Calculations on the fcc Cu(111) junction with an F areal density of 7.5 × 10¹⁸ m⁻² between the two Cu leads (from the lower lead upward, close-packed rows aligned, the leads mutually twinned) with r2SCAN (remark: an idealized interface) yield a mean net Bader charge on interlayer F of -0.72 e and a d_min(F-Cu) of 1.91 Å. Calculations on the NiSi(010)/F/NiSi(010) sandwich (MnP-type NiSi, 12.3 F atoms per nm²) (sequence from the lowest layer up, close-packed atomic rows parallel to each other) with r2SCAN (remark: an idealized interface) yield a mean net Bader charge on interlayer F of -0.89 e, a d_min(F-Si) of 1.63 Å and a d_min(F-Ni) of 2.35 Å.